Task: estimate the r²SCAN+rVV10 result for Au1 Ba6 Br2 I3 (space group C2/m).
Answer: density of states at the Fermi energy 0.57 per eV per atom

Task: estimate the r²SCAN result for YMg3Ag2 (space group P63/mmc).
Answer: density of states at the Fermi energy 0.64 per eV per atom

Task: estimate the r²SCAN result for Ba2 Bi1 O6 Rh1 (space group Fm-3m).
Answer: density of states at the Fermi energy 0.55 per eV per atom

Task: estimate the r²SCAN result for Al1 Si2 Ti2 (space group P4/mbm).
Answer: density of states at the Fermi energy 0.51 per eV per atom